First-principles data

the reaction Al(Me-amd)(C2H5)* → Al(Me-amd)* + C2H5* on Al-terminated θ-CuAl2(001) (Me-amd: N,N'-dimethylacetamidinate) was studied in harmonic transition-state theory on optB88-vdW//rev-vdW-DF2 (remark: the same calculation in rev-vdW-DF2 missed its lab check on barriers), where its log10(kf/s⁻¹) at 200 °C equals 3.4, its log10(kf/s⁻¹) at 300 °C equals 5.0, its log10(kf/s⁻¹) at 400 °C equals 6.1 and its log10 of the reverse rate coefficient in s⁻¹ per surface site at 300 °C, for unit coverages of the reacting species equals 7.2.

the reaction MoO2Br2(g) + 2/9 (CH3)3CNH2(g) → Mo(s) + 8/9 CO2(g) + 1/9 N2(g) + 2 HBr(g) + 2/9 H2O(g) was studied in optB88-vdW//rev-vdW-DF2 (remark: this method missed its lab check, putting depositions too far uphill), where its electronic energy change of the reaction, ΔE equals 2.23 eV, its reaction Gibbs energy at 200 °C with all gaseous species at partial pressures of 1 bar equals 0.80 eV, its reaction Gibbs energy at 300 °C with all gaseous species at partial pressures of 1 bar equals 0.55 eV and its reaction Gibbs energy at 400 °C with all gaseous species at partial pressures of 1 bar equals 0.30 eV.

Within B2GP-PLYP-D3(BJ)//ωB97X-D3(BJ), the gas-phase dissociative ionization e⁻ + Ta(OEt) → Ta + OEt⁺ (rearranged) + 2 e⁻ (remark: not checked against measurements; includes a large, rough spin-orbit shift; spin-contaminated; an atom's spin-orbit lowering may be too small) is found to have a thermochemical reaction threshold ΔE(0 K) of 10.66 eV.

Within DFT (r2SCAN), a Zn atom (bonded to 4 O; 3.44 Å from the defect) at an O vacancy (charge 0; the missing O was bonded to 3 In; nearest metals In at 1.7 Å, In at 1.9 Å, In at 2.0 Å, Zn at 3.1 Å and Zn at 3.4 Å) in low-density non-crystalline InGaZnO4 (mass density 4.75 g/cm³) (remark: not checked against measurements; a learned potential made the glass; with the core hole its sign may differ) is found to have an initial-state zinc 1s core-electron binding energy minus its mean value in the film without defects of -0.12 eV and an initial-state ΔBE(Zn 1s) vs. the same atom without the defect of -0.02 eV.

polar Pca2₁ ZrO2 containing Ni on 6.25% of cation sites together with compensating O-site vacancies on 3.12% of O sites (cell relaxed to zero stress, single Zr30Ni2O62 SQS, all units switched together through Pbcm, oxygen penetrating the cation planes) was studied in r2SCAN+rVV10 (remark: not checked against measurements), where its energy barrier for polarization reversal equals 142.6 meV per formula unit, its energy offset of the reversed-polarization state from the starting state, without dopant migration equals 27.8 meV per formula unit and its spontaneous polarization Ps (half the switched charge along c) equals 70.5 μC cm⁻².

An isolated 0.7 nm thick (10-10) slab of Ru in #194 (6-layer slab, Ru-terminated on both sides with an as-cut outer interlayer spacing of 0.78 Å, ordered H adlayer on the top surface at 8.7 atoms/nm², transport along [1-210] at 300 K) was studied in RPBE on rescaled r2SCAN geometries (remark: not checked against measurements; functionals differ widely on its moments), where its conductance per unit width in the ballistic limit (Fermi energy shifted by -0.2 eV) equals 14.1 G₀/nm, its conductance per unit width in the ballistic limit (Fermi energy shifted by -0.1 eV) equals 14.5 G₀/nm, its conductance per unit width in the ballistic limit (Fermi energy shifted by +0.1 eV) equals 12.6 G₀/nm and its conductance per unit width in the ballistic limit (Fermi energy shifted by +0.2 eV) equals 13.1 G₀/nm.

Within DFT (r2SCAN), interstitial Cl in amorphous In-Ga-Zn oxide (In:Ga:Zn = 4:2:3) (at a site where it rests at charge -1 as a chloride ion, with Cl bonded to Zn at 2.25 Å, In at 2.73 Å, Zn at 2.74 Å, Fermi level at the conduction band minimum, against ½Cl2) (remark: a learned potential made the glass; not checked against measurements; one site in one model) is found to have an E_f (q = -1) of -0.33 eV.

The etch step *Ti + *OH + HF(g) + HF(g) → *Ti-F + HF(g) + H2O(g) (HF turning OH into H2O, with a second HF as the proton's relay) on hydroxylated anatase TiO2(001) with 4.7 μ1-OH per nm² (A = 1.28 nm² per surface cell) was studied in transition-state theory on r2SCAN+rVV10 (remark: not checked against measurements; the products lie above the transition state), where its log10(k/s⁻¹) from the adsorbed state at 25 °C equals 7.4, its log10(k/s⁻¹) from the adsorbed state at 250 °C equals 9.2 and its log10(k/s⁻¹) from the adsorbed state at 600 °C equals 10.1.

m-phase HfO2 (P21/c) containing gadolinium at 12.5% and niobium at 12.5% of all cations (zero external stress, random alloy modelled by one Hf24Gd4Nb4O64 SQS) was studied in hybrid DFT (HSE06) (remark: not checked against measurements), where its ε∞ (mean) equals 4.40.

The initial uptake of GaCl3 after the inhibitor aniline (100 Pa; a layer with a one-molecule gap in each cell wherever it stays) on clean Mo(110) compared with amorphous SiO2 with an OH density of 4.1 nm⁻² (gas-phase precursor at a pressure of 10 Pa) was studied in transition-state theory on r2SCAN+rVV10 (no better than guessing on published processes) (remark: this method missed its lab check on sticking probabilities; first steps on ideal surfaces, not a film's selectivity; one patch of a glass that a learned potential made; the slab has a lower form; this approach missed its lab check on selectivity; uptake on Mo(110) may be too high), where its log10 of the uptake rate ratio of Mo(110) to SiO2 at 150 °C equals 0.0, its log10 of the uptake rate ratio of Mo(110) to SiO2 at 250 °C equals 0.1 and its log10 of the uptake rate ratio of Mo(110) to SiO2 at 350 °C equals 0.4.

Within LC-ωPBE-D3(BJ)/SMD//B3LYP-D4, the aqueous cleavage of the Si-O bond of Si(CH3)3-OSiH3 (a cluster model of a low-k organosilicate) by H2SO4 (3 further explicit waters, etchant at 1 mol/L, its parts already together, direct path with no adduct) (remark: this method missed its lab check) is found to have a G(reactant complex) − G(separated reactants) at 25 °C of 20.6 kJ/mol, a relative free energy of the TS (Si-O formation, Si-O cleavage and 2 H transfers, separated reactants = 0, 25 °C) of 92.8 kJ/mol and a G(product complex) − G(separated reactants) at 25 °C of 22.8 kJ/mol.

the reaction MoCl2* + H* → MoCl* + HCl* on Si-terminated hexagonal MoSi2(10-11) was studied in harmonic transition-state theory on rev-vdW-DF2 (remark: this method missed its lab check on barriers; the saddle is only one stage's, and another may be higher; the path may not begin at the reactant's pose; DFT didn't follow the whole path), where its log10 of the reverse rate coefficient in s⁻¹ per surface site at 300 °C, for unit coverages of the reacting species equals 11.3.

Within PBE0-D3(BJ)//ωB97X-D3(BJ), the gas-phase dissociative ionization e⁻ + Mo(Me-amd) → Mo + Me-amd⁺ (rearranged) + 2 e⁻ (Me-amd: N,N'-dimethylacetamidinato) (remark: not checked against measurements) is found to have a thermochemical reaction threshold ΔE(0 K) of 10.75 eV.

Within ωB97M-V//ωB97X-D3(BJ), gaseous MoCl3Br2 (name: dibromotrichloromolybdenum) (remark: not checked against measurements; unsure, as CCSD(T) disagrees) is found to have an ionization energy without geometry relaxation of 9.38 eV.

Within harmonic transition-state theory on r2SCAN+rVV10//rev-vdW-DF2, the conversion of adsorbed CH3CH2C(O)CHCHCHCH and adsorbed oxygen into adsorbed CH3CHC(O)CHCHCHCH and adsorbed OH on Ni(111) (remark: the same calculation in rev-vdW-DF2 missed its lab check on barriers; close to its periodic image, so may depend on the cell's size; the barrier may be too low, as DFT didn't follow the whole path) is found to have a log10 of the reverse rate coefficient in s⁻¹ per surface site at 300 °C, for unit coverages of the reacting species of 5.8.

An O atom (neighbours Ga at 1.82 Å (which has 4 O), Ga at 1.85 Å (3 O), Zn at 1.89 Å (4 O); 2.93 Å from the defect) at an O vacancy (charge +1; the missing O was bonded to 1 In and 2 Ga; nearest metals Ga at 1.7 Å, Ga at 2.2 Å, In at 2.5 Å, Ga at 3.1 Å and Ga at 3.4 Å) in amorphous In-Ga-Zn oxide (In:Ga:Zn = 1:4:1) was studied in LAK on r2SCAN geometries (remark: a learned potential made the glass; this form is never the stable one in HSE06), where its s-projected atomic spin population (PAW sphere) equals 0.006 electrons and its atomic p spin population (PAW sphere) equals 0.063 electrons.